Formula; Space group; System; Method; Remark; Result
1L-In2S3 (α-In2Se3 type); -; at -1% biaxial strain, in a form with sixfold metals and the middle anion off-centre, on the polar form's lattice; PBEsol; not checked against measurements; energy relative to the polar form -56.02 meV per 5-atom cell
the gas-phase oxidative addition RhCl3 + N2H4 → Rh(NH2)2Cl3; -; -; PW6B95-D3(BJ)//ωB97X-D3(BJ); "the same calculation in ωB97M-V missed its lab check on activation energies; a ground state's spin is unsure; spin-contaminated"; transition-state enthalpy at 298 K (relative to the separated reactants, singlet path, step 2 of 2) -2.1 kJ/mol
trigonal Al3Ni2; P-3m1, #164; vacancy-mediated migration of gallium, on Al's site, paired with a vacancy of Al, rich limits set by the pure elements or spontaneous vacancies, ignoring other compounds; optB86b-vdW on r²SCAN geometries; "the same calculation in r2SCAN missed its lab check; an upper bound; diffusion in real samples may be far faster"; "activation energy of diffusion with equilibrium vacancies (Ni-rich) 2.50 eV; activation energy of diffusion with equilibrium vacancies (Al-rich) 3.53 eV"
HfZrO4; Pc; C on O's site next to N on O's site, polar orthorhombic phase, Hf and Zr in alternate (001) planes, charge 0, spin 1/2, on the O site with 2 Hf and 2 Zr at a mean 2.19 Å and the O site with 2 Hf and 2 Zr at a mean 2.19 Å, about C1 symmetry, nucleus: N with 1 C at 1.43 Å, 2 Zr at 2.15 to 2.17 Å and 2 Hf at 2.41 to 2.56 Å, part of the defect, 1.43 Å from the atom with the most spin; r²SCAN on HSE06 geometries; -; net spin on the atom (in its Voronoi cell) 0.154 electrons
H–Si(110) (one Si–H bond per top-layer atom); -; "O atom (in HO4Ru; bonded to Ru, and to Si of the surface; O-Ru 1.99 Å, O-surface Si 1.63 Å) of reacted RuO4 (split into HO3Ru (with H from the slab, on Si) and O (on Si)), coverage 0.80 per nm²"; r²SCAN ΔSCF on r²SCAN+rVV10 geometries; "its lab check passed, but had no case like this; other products may be lower"; core-level O 1s binding energy (from the vacuum level of the adsorbate-free surface, calibrated to one measured line) 533.69 eV
gaseous BCl2(NHtBu); -; name: (tert-butylamino)dichloroborane; G0W0@ωB97X-D3(BJ)//ωB97X-D3(BJ); -; "binding energy of occupied level 7 (counted from the highest, with levels of like energy grouped) 13.3 eV; binding energy of occupied level 8 (counted from the highest, with levels of like energy grouped) 13.5 eV; binding energy of occupied level 9 (counted from the highest, with levels of like energy grouped) 14.0 eV; binding energy of occupied level 10 (counted from the highest, with levels of like energy grouped) 14.2 eV; binding energy of occupied level 11 (counted from the highest, with levels of like energy grouped) 14.4 eV; binding energy of occupied level 12 (counted from the highest, with levels of like energy grouped) 15.1 eV"
α-AlF3(01-12) with an added AlF3 monomer; -; ligand transfer F* + SiHCl(CH3)2 → Cl* + SiHF(CH3)2, which hands Cl to the added Al atom (originally bonded to 5 F), 1.92 nm² cell; rev-vdW-DF2//r²SCAN+rVV10; not checked against measurements; "energy of the most strongly bound state found (relative to the separated reactants) -1.44 eV; reaction energy (from the most strongly bound state found to the separated products) 1.40 eV"
SiH3CH3(ads) → CH3(ads) + SiH3(ads) on TaSi2(10-12) (Si termination, I precoverage 6.5 nm⁻²); -; 1.53 nm² cell; RPBE//rev-vdW-DF2; "the barrier may be far too high, as the path may not begin at the reactant's lowest pose; the surface itself rearranges; the search may have missed a lower arrangement of the layer; only an estimate, as no saddle converged"; energy of the transition state relative to the gas-phase reactant 3.06 eV
thermal atomic layer deposition of rhodium on Rh(211) from alternating pulses of Rh(hfac)(CO)2 and NH3; -; doses: 10 Pa for 2 s then 100 Pa for 10 s, with 5 s purges, hfac: hexafluoroacetylacetonate; a mean-field microkinetic model on rev-vdW-DF2 (worse than guessing on published processes); "this model missed its lab check; every site acts as a step edge in the model; the precursor already loosens a ligand as it lands; the model has no sink for the precursor's carbon, so any that stays limits growth; self-limited growth, with solid C favoured"; net Rh growth per cycle (300 °C) 2.6 atoms/nm²
Ta(CH3)3Cl2 on CH3CH(CH2)CH3-covered, Al-terminated Al3Ta(110) (CH3CH(CH2)CH3 coverage 3.6 nm⁻²); -; 1.4 nm² cell; RPBE//rev-vdW-DF2; the same calculation in rev-vdW-DF2 missed its lab check on clean surfaces; adsorption energy (negative if bound) 0.67 eV
hexagonal lanthana; -; Hf_La-Va_La complex, charge -3, spin 1/2, about C1 symmetry, nucleus: La with 7 O at 2.32 to 2.76 Å, 6.77 Å from the atom with the most spin; HSE06; "not fully relaxed; probably depends on the cell's size; the isotropic part lacks core polarization"; "isotropic ¹³⁹La hyperfine coupling a 21.8 MHz; axial ¹³⁹La hyperfine coupling b (A∥ = a + 2b) -0.37 MHz"
SiI4 adsorbed on Si-terminated HfSi(210) (axes b < c < a); -; -; RPBE//rev-vdW-DF2; "the same calculation in rev-vdW-DF2 missed its lab check on binding energies; an adsorbate has partly split; a pose with a barely broken bond is lower; some starts fell apart, so it may be short-lived"; "harmonic free energy of adsorption at 10 Pa (200 °C) -0.07 eV; harmonic free energy of adsorption at 10 Pa (300 °C) 0.19 eV; harmonic free energy of adsorption at 10 Pa (400 °C) 0.43 eV"